At the CCSD(T)//ωB97X-D3(BJ) level, the gas-phase dissociative electron attachment e⁻ + RuH2Cl → RuH2 + Cl⁻ (remark: not checked against measurements; a species has a lower, rearranged form) shows a thermochemical threshold energy at 0 K of -0.12 eV.

According to B3LYP-D4/C-PCM, the third intermediate in the aqueous cleavage of the Si-N bond of Si(NH2)2(OH)-NHSiH3 (a cluster model of silicon nitride) by H3PO4 with H3O⁺ (3 further explicit waters, etchant at 1 mol/L, its parts already together, associative path; at this point: adduct) has a Si-N distance (bond to the leaving group) of 1.955 Å.

At the optB88-vdW//rev-vdW-DF2 level, SiBr3N(CH3)2(ads) → N(CH3)2(ads) + SiBr3(ads) on TaSi2(10-12) with Si termination (remark: not checked against measurements) shows a reaction energy (each species adsorbed separately) of -0.95 eV.

At the r2SCAN ΔSCF on r2SCAN+rVV10 geometries level, a C atom (bonded to 3 H and C; one of 2 alike) of intact adsorbed iPrOH on Mo(110) (clean surface) (at a coverage of 0.89/nm²) (remark: not checked against measurements) shows an initial-state part of the C 1s shift (relative to C bonded to 3 H and C in gaseous iPrOH, after adding the adsorbate-free surface's work function) of 1.59 eV.